| formula | space group | case | method | remark | surface formation energy [J m-2] |
|---|---|---|---|---|---|
| LiNbO3-type ZnSnO3 | R3c | (10-14) surface | DFT (r2SCAN) | may be polar | 1.6 |
| Co4MnTh (10-11) | P-6m2, no. 187 | - | DFT (r2SCAN) | - | 2.0 |
| SrBa2TeO6 (11-20) | R-3, no. 148 | - | DFT (r2SCAN) | - | 1.1 |
| ZrCuKTe3 (130) | Cmcm, no. 63 | - | DFT (r2SCAN) | - | 0.3 |
| Al3Sc7 (110) | Cmmm, no. 65 | - | DFT (r2SCAN) | - | 1.4 |
| Cd4RbAs3 (10-17) | R-3m, no. 166 | - | r2SCAN+rVV10 | - | 0.5 |
| ordered Ba1.5Sr0.5CaWO6 (110) | P1, no. 1 | - | r2SCAN+rVV10 | - | 1.4 |
| ordered CuAlTe1.5S0.5 (11-1) | C2, no. 5 | - | DFT (r2SCAN) | - | 0.4 |